Calculated properties

ωB97X-D3(BJ) gives the product-side complex on the gas-phase ligand-exchange pathway from InF3 + AlH3 to InHF2 + AlH2F (singlet) a F-Al Mayer bond order (extra bond between the reactants) of 0.76 and a Hirshfeld group charge Q of the atoms originating from the first reactant of -0.21 e.